DFT results

Formula, Symmetry, Method, Result
Mg6GaSi2, Immm, r2SCAN meta-GGA, nearest neighbours (Si–Si) 2.34 Å; nearest neighbours (Mg–Si) 2.69 Å; nearest neighbours (Mg–Ga) 2.89 Å
MoO3Cl, P1, r²SCAN+rVV10 shifted to the HSE06 gap, computed onset above band gap 1.03 eV; onset of direct absorption at 10 per μm 3.64 eV; direct absorption at 589 nm 0.032 per μm; efficiency of an ideal solar cell 0.5 μm thick by direct absorption 4.8 %